Simulation summary

TiNi$_{3}$Si$_{2}$ (C2/m); PET-OMat-S (machine-learned potential); E$_{f}$: -0.62 eV/atom
Cs$_{2}$K$_{3}$AuO$_{2}$Te (P-4m2), in the K$_{3}$Rb$_{2}$AuO$_{2}$Te lattice; r2SCAN (remark: doubtful); hole effective mass (harmonic mean over directions): 1.546 mₑ
LaAuO2 (Pnnm); HSE06; calculated electronic band gap: 3.38 eV
LaAgF4 (P4/mmm); PBEsol; C$_{33}$: 93.91 GPa; C$_{44}$: 11.77 GPa; ν$_{VRH}$: 0.368; isotropic aggregate V$_{P}$: 4.261 km/s; shear sound speed (polycrystalline): 1.946 km/s; Θ$_{D}$ (elastic): 261.5 K
Y2CrRu2 (Immm); HSE12 (remark: doubtful: it relaxed to a cell whose proportions differ from the given one's by over 8%); density of states within about 0.2 eV of the Fermi energy: 0.512 states/eV per atom
VCrGaC (P6$_{3}$mc); PBEsol; crystallographic density D$_{x}$: 6.867 g/cc; mean NN distance: 2.126 Å; a: 2.872 Å; unit cell dimension c: 12.50 Å; Cr-site bond length averaged over the 3 nearest neighbours: 1.947 Å
C$_{13}$H$_{12}$N$_{2}$O$_{2}$ (P-1), pressure: 2 GPa; r²SCAN+D3(BJ); min. optical phonon freq. at Γ (imag. as negative): 63.34 cm⁻¹
Ba$_{2}$BiPO$_{6}$ (Fm-3m); r2SCAN; Θ$_{D}$ (elastic): 442.8 K
ZrPtGe (Pnma); PET-MAD-S 1.6 (machine-learned potential); K$_{0}$: 154 GPa
Pb$_{3}$Hg$_{2}$S$_{5}$ (I4/mmm); PBEsol; min. optical phonon freq. at Γ (imag. as negative): -46.45 cm⁻¹
CrB-type scandium monosilicide (Cmcm); CHGNet 0.3.0 (machine-learned potential); volume: 18.3 Å^3/atom
ordered Zn$_{0.75}$Hg$_{0.25}$Se (Fmm2), Amm2 atomic arrangement; PBEsol+D3(BJ) (remark: doubtful: it includes the strain energy of another functional's geometry); energy per atom referenced to the Pmm2 atomic arrangement: -2.271 meV per atom
Sc$_{2}$Ti$_{2}$Ni$_{7}$Pd$_{5}$ (I-42m), biaxially strained by +1.5% in the (001) plane; MACE-MPA-0 (machine-learned potential); energy relative to the unstrained structure: 4.392 meV per atom; average in-plane stress (tensile positive): 3.326 GPa
Ta$_{2}$Co$_{2}$AlSb (I-42d); r2SCAN; volume: 16.4 Å^3/atom
ZnAuSb (P6$_{3}$mc), biaxially strained by +1.5% in the (0001) plane; PET-OMat-S (machine-learned potential); volume: 22.7 Å^3/atom
ordered Ba$_{2}$GeN$_{2}$BrI$_{0.5}$Cl$_{0.5}$ (P1); LDA; calculated E$_{g}$^dir: 2.836 eV
In$_{2}$SnAs (P6$_{3}$/mmc); MACE-MPA-0 (machine-learned potential) (remark: without LO-TO splitting); top zone-centre optical mode: 128 cm⁻¹
PbSnGePAs (P1); LDA; E$_{f}$: 0.07 eV/atom
SrCaZrVO$_{6}$ (F-43m); TPSS; net magnetic moment μ: 0.10 Bohr magnetons per atom
KMg$_{4}$As$_{3}$ (R-3m); WC (remark: doubtful: it includes the strain energy of another functional's geometry); E$_{f}$: -0.67 eV/atom
Rb$_{2}$CdGeSe$_{4}$ (I-4), I-4 site ordering, fraction of unlike pairs = 33%; r2SCAN; E$_{f}$: -0.84 eV/atom
VCu3 (P63/mmc); r2SCAN (remark: not the ground state); crystallographic density D$_{x}$: 8.093 g/cc; mean NN distance: 2.569 Å; a: 5.215 Å; unit cell dimension c: 4.208 Å; minimum pair distance r$_{min}$ around Cu sites: 2.558 Å
YCrRh6 (P4/mmm); MACE-MPA-0 (machine-learned potential); K$_{0}$: 192 GPa
Co$_{4}$Ag$_{3}$ (R-3m); EAM (force field); volume: 13.9 Å^3/atom
Ni (nickel) (Fm-3m); PBEsol; net magnetic moment μ: 0.65 Bohr magnetons per atom [experimental value: saturation moment per atom = 0.6 μB (bulk)]
Co$_{3}$PtPdNi$_{7}$ (Pmmm); EAM (force field); shear modulus (VRH average): 66.08 GPa; VRH-averaged elastic modulus E: 176.7 GPa; ν$_{VRH}$: 0.337; isotropic aggregate V$_{P}$: 5.033 km/s; shear sound speed (polycrystalline): 2.495 km/s; Θ$_{D}$ (elastic): 368.4 K
NaTlHg2Sb2 (P-3m1); PBEsol; calculated electronic band gap: 0.00 eV
Na2InBiI6 (R3, No. 146); HSE06; calculated E$_{g}$^dir: 2.268 eV; hole effective mass (harmonic mean over directions): 0.449 mₑ
CsCuF3 (P4/mbm); PBEsol+SOC; net magnetic moment μ: 0.04 Bohr magnetons per atom
ZrTi3O8 (Pm); SG4; hole effective mass (harmonic mean over directions): 1.515 mₑ
Ba$_{2}$RuFeO$_{6}$ (P4/mmm), P4/mmm site ordering, fraction of unlike pairs = 67%; r2SCAN; net magnetic moment μ: 0.77 Bohr magnetons per atom
LuPo (lutetium polonide) (P6$_{3}$/mmc); r2SCAN; K$_{0}$: 57 GPa